Simulation summary

1. trigonal ReSnTe₄ (P3m1): LAK (remark: doubtful: it includes the strain energy of another functional's geometry) heat of formation 0.27 eV/atom